dolomite-type BaB2TiO6 (#148), +2% uniaxial strain along [0001] / r²SCAN0 / theoretical lowest direct bandgap: 5.469 eV
osbornite (TiN), +2.4% biaxial strain in the (111) plane, other dimensions held / DFT-LDA / N(E) within ~0.2 eV of EF: 0.435 states/eV per atom / average Fermi velocity: 6.834 10⁵ m/s
trigonal ordered Ge0.2Si0.8C (#156) / PET-MAD-S 1.6 (machine-learned potential) (remark: without LO-TO splitting) / top zone-centre optical mode: 905 cm^-1
Au1 Cl1, 2D slab / PBE+D3 / electron effective mass m*: 2.57 m0
Ga2Cu (P4/mmm) / GGA-PBE (remark: without LO-TO splitting) / top zone-centre optical mode: 219 cm^-1
Se2 W1, 2D slab / GGA-PBEsol / electron affinity (EA): 3.49 eV
tetragonal Al1 Au1 Cs2 I6 (#123) / r²SCAN (remark: doubtful) / N(E) within ~0.2 eV of EF: 0.086 states/eV per atom
monoclinic Co1 Pd1 (#12), -1% biaxial strain in the (100) plane / GGA-PBE / average volume per atom: 13.2 Å^3/atom
YTaO4 (P-4m2) / GGA-PBE (remark: doubtful) / electron effective mass m*: 0.69 m0
trigonal ordered In0.5Ga0.5P (#156), +1.2% biaxial strain in the (0001) plane / GFN1-xTB (tight binding) / average volume per atom: 24.5 Å^3/atom
orthorhombic Al16 Fe7 Ti6 (#71) / GGA-PBE / largest atomic spin magnetic moment: 1.110 μ_B
rhombohedral Al2 Mo3 Nb3 (#155) / PET-OMAD-S (machine-learned potential) / E_f: -0.22 eV per atom
cubic Hf1 N4 Sc3 (#221) / revPBE / N(E) within ~0.2 eV of EF: 0.150 states/eV per atom
Cr1 Ge1 Te3, 2D slab, -2.4% biaxial strain in its plane / r²SCAN / largest atomic spin magnetic moment: 2.939 μ_B
tetragonal As1 Ca1 Co2 P1 (#107) / DFT-LDA / N(E) within ~0.2 eV of EF: 0.654 states/eV per atom / degree of spin polarisation around EF: 16.46 % / largest atomic spin magnetic moment: 0.502 μ_B
WTiCN (R3m) / SCAN / N(E) within ~0.2 eV of EF: 0.308 states/eV per atom / average Fermi velocity: 6.775 10⁵ m/s
monoclinic Cr1 Cu1 O2 (#12), +1% biaxial strain in the (001) plane, other dimensions held / HSE / net magnetization: 0.00 Bohr magnetons per atom
β′-ZnAg / WC / bulk modulus B: 126 GPa
tetragonal Br4 Sn1 Sr1 (#129) / PBE0@PBE / theoretical lowest direct bandgap: 4.423 eV
Bh CoPt, at 2 GPa / vdW-DF-C09 / N(E) within ~0.2 eV of EF: 0.989 states/eV per atom / average Fermi velocity: 3.647 10⁵ m/s / degree of spin polarisation around EF: -64.39 % / largest atomic spin magnetic moment: 1.843 μ_B; vs expt.: CoPt (CuAuI type, P4/mmm) at ambient pressure: ordered moment = 1.6 μB (for Co, atomically ordered)
trigonal As1 Cd2 Cl1 (#156) / r²SCAN+D3(BJ) (remark: doubtful: it includes the strain energy of another functional's geometry) / E_f: -0.48 eV per atom
orthorhombic Al9 Ta2 Ti1 (#69), +0.5% biaxial strain in the (001) plane / GGA-PBEsol / average volume per atom: 15.7 Å^3/atom
Mo1 Te2, 2D slab / DFT-LDA / theoretical Eg: 1.25 eV
CoNiRu (Imm2) / PET-OMat-S (machine-learned potential) (remark: without LO-TO splitting) / top zone-centre optical mode: 266 cm^-1